Simulation summary

low-density amorphous InGaZnO₄ (5.53 g/cm³), Zn atom (bonded to 4 O at 1.87 to 2.14 Å), defect-free quenched configuration #6 | r2SCAN (remark: such values missed their lab check; a learned potential made the glass) | quadrupole coupling C_Q of ⁶⁷Zn: 45.3 MHz | field-gradient asymmetry η: 0.63
amorphous Ga-Zn oxide (Ga:Zn = 1:5), Zn atom (neighbours O at 1.96, 1.99 and 2.02 Å; H at 1.70 Å; nearest metal Zn at 2.80 Å; 1.7 Å from the defect) at interstitial H (charge -1; as H on metal; nearest metals Zn at 1.7 Å, Zn at 1.8 Å, Zn at 2.6 Å, Zn at 3.3 Å and Zn at 3.3 Å) | r2SCAN (remark: such values missed their lab check; a learned potential made the glass; usually not the lowest form at this charge) | quadrupole coupling C_Q of ⁶⁷Zn: -10.1 MHz | field-gradient asymmetry η: 0.65
amorphous In-Ga-Zn oxide (In:Ga:Zn = 2:1:2), Zn atom (bonded to 4 O at 1.94 to 2.08 Å) (the higher in coupling of 2 such), defect-free, quenched sample 1 | r2SCAN with semicore states (remark: such values missed their lab check; a learned potential made the glass) | quadrupole coupling C_Q of ⁶⁷Zn: 29.6 MHz
amorphous InGaZnO_x (In/Ga/Zn molar ratio 1/1/4), Zn atom (bonded to 5 O at 1.92 to 2.27 Å), defect-free quenched configuration #3 | r2SCAN (remark: such values missed their lab check; a learned potential made the glass) | quadrupole coupling C_Q of ⁶⁷Zn: -16.6 MHz | field-gradient asymmetry η: 0.45
amorphous InGaZnO_x (In/Ga/Zn molar ratio 1/1/2), Zn atom (bonded to 5 O; 2.76 Å from the defect) at interstitial H (charge -1; as a hydroxyl; nearest metals In at 2.5 Å, In at 2.6 Å, Zn at 2.6 Å, Zn at 2.8 Å and In at 2.9 Å) | LAK on r2SCAN geometries (remark: such values missed their lab check; a learned potential made the glass; metals trap two of the electrons, and in HSE06 such forms are almost never as stable as charge +1) | quadrupole coupling C_Q of ⁶⁷Zn: 20.7 MHz
amorphous In-Ga-Zn oxide (In:Ga:Zn = 1:3:2), Zn atom (bonded to 4 O; 3.35 Å from the defect) at an O vacancy (charge +2; the missing O was bonded to 3 Ga; nearest metals Ga at 1.7 Å, Ga at 1.9 Å, Zn at 3.1 Å, Zn at 3.3 Å and Ga at 3.4 Å) | LAK on r2SCAN geometries (remark: such values missed their lab check; a learned potential made the glass; includes a lasting rearrangement of the glass) | quadrupole coupling C_Q of ⁶⁷Zn: 21.6 MHz
In-Zn-O in the amorphous phase (In:Zn at. ratio 1:3), Zn atom (bonded to 3 O; to 4 O without the defect; 2.25 Å from the defect) at interstitial H (charge -1; as a hydroxyl; nearest metals Zn at 2.2 Å, Zn at 2.3 Å, Zn at 2.4 Å, Zn at 2.6 Å and In at 2.8 Å) | LAK on r2SCAN geometries (remark: such values missed their lab check; a learned potential made the glass; it may ionize in a larger cell; metals trap two of the electrons, and in HSE06 such forms are almost never as stable as charge +1) | quadrupole coupling C_Q of ⁶⁷Zn: 28.2 MHz